Simulation summary

Within DFT (r2SCAN), a pair made of silicon-site zirconium and the oxygen vacancy in α-quartz silicon(IV) oxide (No. 154) (charge state +2) (remark: such values missed their lab check; an unsure alignment) is found to have an initial-state O 1s binding-energy shift from the perfect crystal (one atom 2.4 Å from the defect's centre) of 1.11 eV, an initial-state O 1s binding-energy shift from the perfect crystal (one atom 2.7 Å from the defect's centre, the lower in value of 2 sorts there) of 1.00 eV, an initial-state O 1s binding-energy shift from the perfect crystal (one atom 2.7 Å from the defect's centre, the higher in value of 2 sorts there) of 1.70 eV, an initial-state Si 2p binding-energy shift from the perfect crystal (one atom 2.9 Å from the defect's centre) of 2.24 eV, an initial-state O 1s binding-energy shift from the perfect crystal (one atom 2.9 Å from the defect's centre) of 1.80 eV and an initial-state O 1s binding-energy shift from the perfect crystal (one atom 3.0 Å from the defect's centre) of 0.93 eV.
Within DFT (r2SCAN), tin-site osmium in rutile tin(IV) oxide (No. 136) (charge state +2) (remark: such values missed their lab check) is found to have an initial-state O 1s binding-energy shift from the perfect crystal (mean over 2 atoms 1.9 Å from the defect's centre) of 2.14 eV, an initial-state O 1s binding-energy shift from the perfect crystal (mean over 4 atoms 2.0 Å from the defect's centre) of 1.58 eV, an initial-state O 1s binding-energy shift from the perfect crystal (mean over 4 atoms 3.6 Å from the defect's centre) of 0.58 eV and an initial-state O 1s binding-energy shift from the perfect crystal (mean over 2 atoms 4.6 Å from the defect's centre) of 0.84 eV.
Within DFT (r2SCAN), a pair made of zirconium-site germanium and the oxygen vacancy in monoclinic zirconium(IV) oxide (No. 14) (net charge 0, at the O lattice position having 3 Zr atoms 2.05 to 2.16 Å away) (remark: such values missed their lab check) is found to have an initial-state O 1s binding-energy shift from the perfect crystal (one atom 3.0 Å from the defect's centre, the higher in value of 2 sorts there) of 0.19 eV, an initial-state O 1s binding-energy shift from the perfect crystal (one atom 3.1 Å from the defect's centre, the lower in value of 2 sorts there) of 0.11 eV, an initial-state O 1s binding-energy shift from the perfect crystal (one atom 3.1 Å from the defect's centre, the higher in value of 2 sorts there) of 0.51 eV, an initial-state O 1s binding-energy shift from the perfect crystal (one atom 3.3 Å from the defect's centre) of 0.17 eV, an initial-state O 1s binding-energy shift from the perfect crystal (one atom 3.4 Å from the defect's centre) of -0.53 eV and an initial-state O 1s binding-energy shift from the perfect crystal (one atom 4.0 Å from the defect's centre) of 0.04 eV.
A pair made of zirconium-site aluminum and hafnium-site silicon in HfZrO$_4$ (hafnium zirconate) (No. 7) (polar orthorhombic phase, alternating Hf/Zr (001) layers, charge state -1) was studied in DFT (r2SCAN) (remark: such values missed their lab check), where its initial-state O 1s binding-energy shift from the perfect crystal (one atom 3.2 Å from the defect's centre) equals -0.81 eV, its initial-state O 1s binding-energy shift from the perfect crystal (one atom 3.3 Å from the defect's centre) equals -0.42 eV, its initial-state O 1s binding-energy shift from the perfect crystal (one atom 3.4 Å from the defect's centre) equals -0.32 eV, its initial-state O 1s binding-energy shift from the perfect crystal (one atom 3.6 Å from the defect's centre) equals -0.25 eV, its initial-state O 1s binding-energy shift from the perfect crystal (one atom 3.7 Å from the defect's centre) equals -0.32 eV and its initial-state O 1s binding-energy shift from the perfect crystal (one atom 3.9 Å from the defect's centre, the lower in value of 2 sorts there) equals -0.22 eV.
Within DFT (r2SCAN), a pair made of oxygen-site carbon and the oxygen vacancy in corundum (aluminum(III) oxide) (charge state 0) (remark: such values missed their lab check) is found to have an initial-state O 1s binding-energy shift from the perfect crystal (one atom 2.4 Å from the defect's centre) of -0.77 eV, an initial-state O 1s binding-energy shift from the perfect crystal (one atom 2.5 Å from the defect's centre, the lower in value of 2 sorts there) of -0.51 eV, an initial-state O 1s binding-energy shift from the perfect crystal (one atom 2.5 Å from the defect's centre, the higher in value of 2 sorts there) of -0.19 eV, an initial-state O 1s binding-energy shift from the perfect crystal (one atom 2.7 Å from the defect's centre) of -0.14 eV, an initial-state O 1s binding-energy shift from the perfect crystal (one atom 2.9 Å from the defect's centre) of 0.49 eV and an initial-state O 1s binding-energy shift from the perfect crystal (one atom 3.0 Å from the defect's centre) of 0.21 eV.
Within DFT (r2SCAN), a pair made of hydrogen in an interstitial position and the oxygen self-interstitial in InGaZnO$_4$ (indium gallium zinc oxide) (No. 10) (net charge -1, row-wise ordering of Ga and Zn atoms) (remark: such values missed their lab check) is found to have an initial-state O 1s binding-energy shift from the perfect crystal (one atom 0.5 Å from the defect's centre) of -0.70 eV, an initial-state O 1s binding-energy shift from the perfect crystal (mean over 3 atoms 2.3 Å from the defect's centre) of -0.35 eV, an initial-state O 1s binding-energy shift from the perfect crystal (mean over 2 atoms 2.5 Å from the defect's centre) of -1.25 eV, an initial-state O 1s binding-energy shift from the perfect crystal (one atom 2.6 Å from the defect's centre) of -1.01 eV, an initial-state O 1s binding-energy shift from the perfect crystal (one atom 3.4 Å from the defect's centre) of -0.17 eV and an initial-state O 1s binding-energy shift from the perfect crystal (one atom 3.5 Å from the defect's centre) of -0.47 eV.
Hafnium-site sodium in m-hafnium(IV) oxide (charge state -3) was studied in DFT (r2SCAN) (remark: such values missed their lab check), where its initial-state O 1s binding-energy shift from the perfect crystal (one atom 2.2 Å from the defect's centre, the lower in value of 2 sorts there) equals -1.42 eV, its initial-state O 1s binding-energy shift from the perfect crystal (one atom 2.2 Å from the defect's centre, the higher in value of 2 sorts there) equals -1.35 eV, its initial-state O 1s binding-energy shift from the perfect crystal (mean over 2 atoms 2.3 Å from the defect's centre) equals -1.21 eV, its initial-state O 1s binding-energy shift from the perfect crystal (mean over 2 atoms 2.4 Å from the defect's centre, the lower in value of 2 sorts there) equals -1.21 eV, its initial-state O 1s binding-energy shift from the perfect crystal (one atom 2.4 Å from the defect's centre, the higher in value of 2 sorts there) equals -1.02 eV and its initial-state O 1s binding-energy shift from the perfect crystal (one atom 3.6 Å from the defect's centre) equals -0.61 eV.
Within DFT (r2SCAN), a pair made of the oxygen vacancy and hydrogen in an interstitial position in monoclinic gallium sesquioxide (net charge +1, at the O lattice position having 3 Ga atoms 1.84 to 1.94 Å away) (remark: such values missed their lab check; the H fills the vacancy) is found to have an initial-state O 1s binding-energy shift from the perfect crystal (one atom 2.6 Å from the defect's centre) of 0.82 eV, an initial-state O 1s binding-energy shift from the perfect crystal (mean over 2 atoms 2.8 Å from the defect's centre, the lower in value of 2 sorts there) of 0.52 eV, an initial-state O 1s binding-energy shift from the perfect crystal (one atom 2.8 Å from the defect's centre, the higher in value of 2 sorts there) of 0.58 eV, an initial-state O 1s binding-energy shift from the perfect crystal (mean over 2 atoms 2.9 Å from the defect's centre, the lower in value of 2 sorts there) of 0.31 eV, an initial-state O 1s binding-energy shift from the perfect crystal (one atom 2.9 Å from the defect's centre, the higher in value of 2 sorts there) of 0.58 eV and an initial-state O 1s binding-energy shift from the perfect crystal (mean over 2 atoms 3.0 Å from the defect's centre, the lower in value of 2 sorts there) of 0.30 eV.
A pair made of zinc-site magnesium and the zinc vacancy in ZnO (zinc monoxide) (charge state -2) was studied in DFT (r2SCAN) (remark: such values missed their lab check), where its initial-state O 1s binding-energy shift from the perfect crystal (one atom 1.4 Å from the defect's centre) equals -2.22 eV, its initial-state O 1s binding-energy shift from the perfect crystal (one atom 2.2 Å from the defect's centre) equals -1.88 eV, its initial-state O 1s binding-energy shift from the perfect crystal (mean over 2 atoms 2.6 Å from the defect's centre) equals -0.97 eV, its initial-state O 1s binding-energy shift from the perfect crystal (mean over 2 atoms 3.3 Å from the defect's centre) equals -1.88 eV and its initial-state O 1s binding-energy shift from the perfect crystal (one atom 3.4 Å from the defect's centre) equals -1.04 eV.